formula; symmetry; system; theory; formation energy per atom [eV atom⁻¹]; experiment
FeMnMgS3; No. 129; -; r²SCAN+rVV10; -1.05; -
HfZnN; No. 129; -; r2SCAN meta-GGA; -1.03; -
Sb2SiS5; No. 18; -; r²SCAN+rVV10; -0.45; -
InNb3; No. 123; -; r2SCAN meta-GGA; -0.09; -
Ti10TaW2MoN14; P1; -; r2SCAN meta-GGA; -1.49; -
germanium diselenide; No. 137; NM calculation; r²SCAN+rVV10; -0.27; GeSe2 (phase not stated): formation enthalpy -90 kJ/mol (298 K)
Nb4Fe4Ge3Si4; I4/mmm; -; r2SCAN meta-GGA; -0.40; -
CaRhGa2; Cmcm; -; r2SCAN meta-GGA; -0.69; -
HgNa2Ge; No. 63; -; r²SCAN+rVV10; -0.19; -
HfTiCrC; P4mm; -; r2SCAN meta-GGA; -0.47; -
TiAlN; No. 156; -; r2SCAN meta-GGA; -1.33; -
AlSiTe3; P-31m; -; r2SCAN meta-GGA; -0.34; -
MnBiO2F; No. 8; -; r²SCAN+rVV10; -1.93; -
AgCu7Ir8Re8S32; I-42m; -; HSE06 hybrid DFT; -0.56; -
Sc4CS4; No. 12; -; r2SCAN meta-GGA; -1.89; -
indium monoxide; No. 139; -; r²SCAN+rVV10; -1.57; -
Au5Ti3Sr; No. 11; -; r2SCAN meta-GGA; -0.54; -
InPt2Y; No. 225; -; r2SCAN meta-GGA; -0.99; -
Cm2Zr2O7; Fd-3m; -; r2SCAN meta-GGA; -3.66; -
Cr2GeTe3; No. 11; -; r²SCAN+rVV10; -0.34; -
Sn2AuNb; No. 152; -; r2SCAN meta-GGA; -0.15; -
AlFe2Sb; No. 164; -; r²SCAN+rVV10; -0.14; -
FeMnGe; No. 62; -; r2SCAN meta-GGA; -0.16; -
RuAgLaO4; No. 123; -; r2SCAN meta-GGA; -1.68; -